Calculated properties

According to DD-RSH-CAM, the point defect V_Se in In2Se2S (I4_1md, No. 109) (remark: further charges may be stable) has a (+2/0) level relative to the valence band maximum of 1.31 eV, a (+2/0) level's depth below the conduction band minimum of 1.78 eV, a (0/-2) level relative to the valence band maximum of 2.67 eV and a (0/-2) level's depth below the conduction band minimum of 0.42 eV.